Calculated properties

According to r²SCAN on rescaled RPBE geometries, vacancy-trapped phosphorus in Co in Fm-3m, cubic (ferromagnetic) (remark: not checked against measurements; this functional tends to overestimate metals' moments) has a log10 of the vacancy concentration per host atom required to trap 50% of the P at 100 °C of -62.0, a log10 of the vacancy concentration per host atom required to trap 50% of the P at 400 °C of -34.5 and a log10 of the vacancy concentration per host atom required to trap 50% of the P at 800 °C of -21.8.